First-principles data

Compound & Space group & Functional & Result \\
\hline
tetragonal CuLaNO & P4/nmm & r²SCAN & electrons per atom (filled shells, La 5d) 1.3; band centre from the Fermi level (filled shells, La 5d) -4.23 eV; electrons per atom (filled shells, La 4f) 0.2; band centre from the Fermi level (filled shells, La 4f) -3.40 eV; electrons per atom (filled shells, Cu 3d) 9.4; band centre from the Fermi level (filled shells, Cu 3d) -3.23 eV \\
Th4GeAsSe2 & P2/m & r²SCAN+rVV10 & reflectance (450 nm) 27 %; reflectance (550 nm) 26 %; reflectance (633 nm) 30 %; reflectance (650 nm) 33 % \\
tetragonal Ge$_{4}$La$_{2}$Pt$_{3}$Ru & P-4m2 & r²SCAN & colour CIELAB (L*) 76; colour CIELAB (a*) 1; colour CIELAB (b*) 2; colour CIELAB (C*) 2 \\
usovite-type Ba$_{2}$CaF$_{14}$Fe$_{2}$Mn & - & r²SCAN+U & mean Bader charge (Ba) 1.77 e; mean Bader charge (Ca) 1.70 e; mean Bader charge (Mn) 1.68 e; mean Bader charge (Fe) 2.12 e; mean Bader charge (F) -0.80 e \\